Calculated properties

* V₃CoB₂ (Amm2, orthorhombic): DFT-r2SCAN formation enthalpy -0.59 eV atom⁻¹